Calculated properties

PBE predicts that InAlNSb in R3m has a DOS near EF (about ±0.2 eV) of 0.246 states/eV per atom.
PBEsol gives AgCuMn2Sb2 in P-4m2 a DOS near EF (about ±0.2 eV) of 0.545 states/eV per atom and a maximum spin magnetic moment on a single atom of 3.522 μ_B.
PBE+D3(BJ) gives Mn₂Sb₂Te₅ in P-3m1 a DOS near EF (about ±0.2 eV) of 0.277 states/eV per atom, a spin polarization around the Fermi energy of 11.57 % and a maximum spin magnetic moment on a single atom of 4.121 μ_B.
WC gives CsCl-type nickel titanium a DOS near EF (about ±0.2 eV) of 1.346 states/eV per atom and an average vF of 3.509 10⁵ m/s.
PBEsol+U predicts that VRuO₄ in Cmmm (+1% biaxial strain in the (001) plane) has a DOS near EF (about ±0.2 eV) of 0.570 states/eV per atom.
PBE+D3 predicts that Ag5CuSn2 in Pmm2 has a DOS near EF (about ±0.2 eV) of 0.286 states/eV per atom.
LDA predicts that ZrWSe4 in P2/m has a DOS near EF (about ±0.2 eV) of 0.526 states/eV per atom.
RPBE+U predicts that HgBa₂CuO₄ in P4/mmm has a DOS near EF (about ±0.2 eV) of 0.088 states/eV per atom.
Experiment gives ErAl2 (Fd-3m) an ordered moment of 8.8 μB (for Er, neutron diffraction). PBE+U gives ErAl₂ (erbium dialuminide) in Fd-3m a DOS near EF (about ±0.2 eV) of 0.570 states/eV per atom, a spin polarization around the Fermi energy of -22.02 % and a maximum spin magnetic moment on a single atom of 3.062 μ_B.
PBEsol predicts that PtNiAl₃ in P3m1 has a DOS near EF (about ±0.2 eV) of 0.211 states/eV per atom.
RPBE gives HfVN₂ in P-6m2 a DOS near EF (about ±0.2 eV) of 0.424 states/eV per atom.
LDA predicts that Ca2N in R-3m has a DOS near EF (about ±0.2 eV) of 0.286 states/eV per atom and an average vF of 4.763 10⁵ m/s.
TPSS predicts that Ta₂Si₃C₃Sn₂ in R3m has a DOS near EF (about ±0.2 eV) of 0.620 states/eV per atom.
rev-vdW-DF2 gives a two-dimensional (2D) nanosheet of NbW₂S₅Se (+3% uniaxial strain along a shortest lattice vector, other dimensions held) a DOS near EF (about ±0.2 eV) of 0.307 states/eV per atom, a strain energy of 10.77 meV/atom and a σ2D (uniaxial, tensile positive) of 3.648 N/m.
PBE predicts that MnFeNi in I4mm (+2.25% uniaxial strain along [001], other dimensions held) (remark: not the ground state) has a DOS near EF (about ±0.2 eV) of 1.383 states/eV per atom, an average vF of 2.231 10⁵ m/s, a spin polarization around the Fermi energy of 49.62 %, a maximum spin magnetic moment on a single atom of 2.318 μ_B, a strain energy of 5.219 meV/atom and a uniaxial stress (tension positive) of 6.534 GPa.
r²SCAN predicts that NbSn2S6 in P-3m1 (on the lattice of VSn2S6) has a DOS near EF (about ±0.2 eV) of 0.254 states/eV per atom.